monoclinic hafnium(IV) oxide, Zr_Hf–O_i center, charge -1, spin 1/2, about C1 symmetry, nucleus: Zr with 8 O at 2.06 to 2.38 Å, part of the defect, 2.35 Å from the atom with the most spin; DD-PBE0 on HSE06 geometries (remark: this charge is never the stable one; the isotropic part lacks core polarization); Zr-91 spin-dipolar hyperfine constant A_dip (A∥ = A_iso + 2A_dip): -0.43 MHz